| formula | space group | functional | RPA exfoliation energy [meV Å⁻²] |
|---|---|---|---|
| CdS2O6F2 | R-3 | the RPA on parting layers (on PBEsol's orbitals, with r2SCAN+rVV10's spacing and relaxation) | 6.9 |
| 2H-WSe2 | P6_3/mmc | the RPA on parting layers (on PBEsol's orbitals, with r2SCAN+D4's spacing and relaxation) | 21.1 |
| Pb2CdBr6 | P-31m | the RPA on parting layers (on PBEsol's orbitals, with r2SCAN+rVV10's spacing and relaxation) | 10.6 |
| beta-PbO | - | the RPA on parting layers (on PBEsol's orbitals, with r2SCAN+rVV10's spacing and relaxation) | 19.8 |
| InTaO3 | R-3 | the RPA on parting layers (on PBEsol's orbitals, with r2SCAN+rVV10's spacing and relaxation) | 12.4 |
| CuAlP2S6 | C2 | the RPA on parting layers (on PBEsol's orbitals, with r2SCAN+rVV10's spacing and relaxation) | 15.0 |
| PbMgI4 | P2/m | the RPA on parting layers (on PBEsol's orbitals, with r2SCAN+rVV10's spacing and relaxation) | 8.7 |
| α-MoO3 | Pnma | the RPA on parting layers (on PBEsol's orbitals, with r2SCAN+D4's spacing and relaxation) | 20.4 |
| NaSnP | P6_3mc | the RPA on parting layers (on PBEsol's orbitals, with r2SCAN+rVV10's spacing and relaxation) | 64.8 |
| ZrMo2O8 | C2/m | the RPA on parting layers (on PBEsol's orbitals, with r2SCAN+D4's spacing and relaxation) | 23.8 |